Computed values

Task: estimate the r²SCAN result for ZrW6 [Fmmm].
Answer: volume 17 A^3/atom